{"formula": "orthorhombic NbTaAl", "sg": "Imma, No. 74", "xc": "LDA", "DOS within ~0.2 eV of E_F [states/eV per atom]": 0.748}
{"formula": "orthorhombic WCo₂", "sg": "Cmcm, No. 63", "xc": "r2SCAN", "DOS within ~0.2 eV of E_F [states/eV per atom]": 0.995}